## BaFeN3 (space group Cmcm, #63)
r²SCAN results
CBM effective mass: 1.20 m_0

## CoPtTaO6 (space group P4_2nm, #102)
r2SCAN+U results
CBM effective mass: 0.76 m_0

## YAg2O4 (space group C2/c)
r²SCAN results
CBM effective mass: 2.20 m_0

## RbBCl4 (space group P-42_1c, #114)
r2SCAN+rVV10 results
CBM effective mass: 0.86 m_0

## C7H7LiO4 (space group P21/c)
r2SCAN+rVV10 results
CBM effective mass: 4.00 m_0

## Rb2LiAlBr6 (space group P-3m1, #164)
r2SCAN+rVV10 results
CBM effective mass: 0.54 m_0

## C11H12O4 (space group P-1, #2)
r2SCAN+rVV10 results
CBM effective mass: 12.00 m_0

## NaSr2CeS4 (space group P2/m, #10)
r2SCAN+rVV10 results
CBM effective mass: 0.59 m_0

## Ag3Sc(AsO4)2 (space group C2/m, #12)
r²SCAN results
CBM effective mass: 0.40 m_0

## Al2SeS2 (space group C2/m, #12)
r2SCAN+rVV10 results
CBM effective mass: 0.64 m_0

## TlLu(SeO4)2 (space group P-3m1)
r²SCAN results
CBM effective mass: 0.61 m_0

## YNi3Co4O12 (space group Im-3, #204)
r2SCAN+U results
CBM effective mass: 3.50 m_0

## CaTe2 (space group I4/mcm, #140)
r2SCAN+rVV10 results
CBM effective mass: 0.46 m_0

## Na2UNp2Se6 (space group C2/m, #12)
r2SCAN+rVV10 results
CBM effective mass: 1.60 m_0

## K2BeH4 (space group Pnma, #62)
r²SCAN results
CBM effective mass: 0.81 m_0

## AgPdCl3 (space group C2/m, #12)
r2SCAN+rVV10 results
CBM effective mass: 1.20 m_0

## Cu2ZnGeTe3S (space group Cm, #8)
HSE06 with spin–orbit coupling results
CBM effective mass: 0.26 m_0

## Sr5Se7 (space group P-1, #2)
r2SCAN+rVV10 results
CBM effective mass: 1.60 m_0

## silver copper sulfide (space group Fddd, #70)
r²SCAN results
CBM effective mass: 0.23 m_0

## PdV3O9 (space group C2/c, #15)
r²SCAN results
CBM effective mass: 1.50 m_0

## TlSb5S8 (space group Pc)
r2SCAN+rVV10 results
CBM effective mass: 1.60 m_0

## CsRbGeOSeS (space group C2/m, #12)
r2SCAN+rVV10 results
CBM effective mass: 0.43 m_0

## C8H10Br2N6O2Zn (space group P-1, #2)
r2SCAN+rVV10 results
CBM effective mass: 11.00 m_0

## CaBi4S7 (space group Cm)
r2SCAN+rVV10 results
CBM effective mass: 0.30 m_0